Simulation summary

r²SCAN run on K2VF6 (space group I4/mmm) (remark: the magnetic order is undecided) finished: magnetization M = 0.11 Bohr magnetons per atom
r²SCAN+rVV10 run on tetragonal In2FeCdCl4 (space group I-4) finished: magnetization M = 0.25 Bohr magnetons per atom
r²SCAN run on tetragonal V2NaF6 (space group P42/mnm) finished: magnetization M = 0.56 Bohr magnetons per atom
r²SCAN run on Cr2Se2Cl (space group Pnma) finished: magnetization M = 1.40 Bohr magnetons per atom
r²SCAN run on cubic OsKO3 (space group Fd-3m) finished: magnetization M = 0.00 Bohr magnetons per atom
r²SCAN run on orthorhombic MnCuS2 (space group Pna21) finished: magnetization M = 1.00 Bohr magnetons per atom
r²SCAN run on monoclinic copper iron disulfide (space group P21/c) finished: magnetization M = 0.00 Bohr magnetons per atom
r²SCAN run on SrGeOsO5 (space group C2/c) finished: magnetization M = 0.00 Bohr magnetons per atom
GGA-PBE run on orthorhombic ZnPd2La (space group Cmcm) finished: magnetization M = 0.00 Bohr magnetons per atom
r²SCAN run on trigonal Cu2ZrP2 (space group P-3m1) finished: magnetization M = 0.00 Bohr magnetons per atom
r²SCAN0 run on monoclinic Si2O6C (space group C2) finished: magnetization M = 0.00 Bohr magnetons per atom
rev-vdW-DF2 run on orthorhombic InSbS3 (space group Pnma) finished: magnetization M = 0.00 Bohr magnetons per atom